Simulation summary

1. vitreous TeO₂, reaction Te-O + NH3 → Te-NH2 + H-O of one molecule with one Te-O bond, transition structure for scission of a representative 1.99 Å bond in a 126° Te–O–Te bridge, target Te bound to 4 O, departing O to 2 Te: r2SCAN+rVV10 (remark: a learned potential made the glass; a higher saddle may lie on the way) net charge on the attacked Te by Bader partitioning 2.27 e, net Bader charge on the departing O -1.17 e, Bader charge q of the N from the incoming molecule -1.33 e, AIM charge on the hydrogen atom being transferred 0.58 e